isolated neutral Si–Si diatomic system, lowest-energy state found, with respect to the isolated atoms by scalar-relativistic PBE0 (remark: not checked against measurements) → interatomic potential at 0.125 Å 10026.5 eV, interatomic potential at 0.15 Å 7375.5 eV, interatomic potential at 0.2 Å 4318.3 eV, interatomic potential at 0.25 Å 2713.3 eV, interatomic potential at 0.3 Å 1812.8 eV, interatomic potential at 0.35 Å 1281.9 eV
β-Si3N4(0001) with 6.0 NH2 and 6.0 NH per nm², etch step (*N)2(*NH)Si(SH) + HF(g) + H2O(g) → (*N)2(*NH)SiF + H2O(g) + H2S(g) (HF replacing SH, with H2O as the proton's relay), 1.50 nm² cell by HSE06-D3(BJ)//r2SCAN+rVV10 with a CCSD(T) cluster correction (remark: r2SCAN+rVV10 missed its lab check on barriers; a barrierless path may exist; a higher saddle may lie on the way) → relative TS energy (separated reactants = 0) 0.87 eV, reverse barrier from the adsorbed products 2.34 eV
clean Cu(111), C atom (bonded to 3 H and C) of intact adsorbed EtSH, coverage = 1.14/nm2 by RPBE ΔSCF on r2SCAN+rVV10 geometries (remark: its lab check passed, but had no case like this; the hole is probably overscreened in this small cell) → binding energy E_b of the carbon 1s level with respect to the Fermi energy after calibration to one experimental line 285.15 eV
bixbyite In2O3 [Ia-3], Br incorporated on the O sublattice (Br_{O}), lowest-energy structure taken separately for each charge by DD-r2SCAN (remark: not checked against measurements) → relaxation volume (charge state +1, electron reservoir at the VBM) 15.9 Å3, relaxation volume in charge state +1 with the Fermi level at the conduction band minimum 21.6 Å3, biaxial strain coefficient of the defect formation energy ((001) plane, tensile positive), lowest value over all orientations, charge state +1, Fermi energy at the valence-band edge -215 meV/%, biaxial strain coefficient of the defect formation energy ((001) plane, tensile positive), highest value over all orientations, charge state +1, Fermi energy at the valence-band edge -136 meV/%, dE_f/dε for uniaxial stress ∥ [110] (ε > 0 in tension, q = +1, E_F = E_VBM, min. over orientations) -139 meV/%, strain coefficient of the formation energy (tension positive) for uniaxial loading along [110] with free lateral relaxation, most positive over orientations, charge +1, Fermi level at E_V 4 meV/%
CF4 adsorbate on a clean MgO(100) substrate, not dissociated, surface concentration 0.71E14 cm-2 by r2SCAN+rVV10 → shortest bond from adsorbate F to surface Mg 2.63 Å, maximum change in C–F bond length upon adsorption -0.006 Å
ZnInGaO4 [R3m], Mn on In's site by DD-RSH-CAM (remark: this charge state isn't settled) → distance between Mn and its nearest neighbor O in the +2 charge state 1.89 Å, off-center displacement of Mn (charge state +2) 0.11 Å, distance between Mn and its nearest neighbor O in the +1 charge state 1.95 Å, off-center displacement of Mn (charge state +1) 0.01 Å, distance between Mn and its nearest neighbor O in the 0 charge state 1.99 Å, off-center displacement of Mn (charge state 0) 0.01 Å
sphalerite-structure ZnO:(Li,Ga) with 8.33 at.% Li and 8.33 at.% Ga relative to all cations, zero pressure, one Zn40Li4Ga4O48 SQS by DFT-LDA (remark: not checked against measurements) → relative energy with respect to the wurtzite phase -3.3 meV per formula unit
Be-doped wurtzite GaN with 6.25% cation substitution and compensating N vacancies on 2.08% of N sites, zero pressure, one Ga45Be3N47 SQS by HSE06 on r2SCAN+rVV10 geometries (remark: this method missed its lab check) → computed band-gap energy (counting any defect levels) 2.1 eV
a-HfO2 with an OH site density of 6.7 sites/nm², inhibitor layer of phenylphosphonic acid (bound by PhPO3H2 + OH* → PC6H5O3* + H* + H2O), surface cell area 1.19 nm² by r2SCAN+rVV10 (remark: this method missed its lab check on layers' densities and losses; one patch of a glass that a learned potential made; the first product reacted further) → saturation density of molecules, until sites are exhausted or further molecules bind over 1.0 eV more weakly than the first 3.3 molecules per nm²
one Li atom on free-standing monolayer 1H-MoS2 with two S vacancies, one in each face and as close as they can be, at 2% biaxial tension by HSE06+rVV10 on r2SCAN+rVV10 geometries (remark: the same calculation in r2SCAN+rVV10 missed its lab check) → binding energy at the most stable site, relative to the free atom (positive = bound) 2.97 eV, energy of the most strongly bound site measured from the adatom state on the pristine sheet -0.68 eV
[In(C4H13N3)(H2O)3]³⁺ complex in water, distorted octahedral, singlet, ligand bound by 3 amine N; ligand, in any protonation state: diethylenetriamine by ωB97M-V/SMD//B3LYP-D4 with no outer waters → lowest Wiberg bond order from In to the ligand's amine N 0.36, highest Wiberg bond order from In to the ligand's amine N 0.39, min. In–O(aqua) Wiberg bond order (WBO) 0.29, largest Wiberg index between indium and any aqua ligand 0.32
amorphous InGaO_x (In/Ga = 3/1), hydroxyl's O at interstitial H (charge +1) by HSE06 on r2SCAN geometries (remark: such values missed their lab check; a learned potential made the glass; some sites aren't minima in HSE06; some sites include a lasting rearrangement of the glass) → ¹⁷O C_Q magnitude (mean of 16 sites) 5.23 MHz, minimum magnitude of the ¹⁷O quadrupolar coupling constant C_Q over 16 sites 3.69 MHz, max abs(C_Q) of ¹⁷O over 16 sites 6.86 MHz, 1σ dispersion in the magnitude of C_Q (e²qQ/h) for ¹⁷O over 16 sites 1.05 MHz, mean magnitude of the ¹⁷O quadrupolar coupling constant C_Q over the 4 sites coordinated by 2 In and 1 Ga 4.78 MHz, size of the quadrupole coupling C_Q of ¹⁷O (mean over the 9 sites where it's bonded to 3 In) 4.98 MHz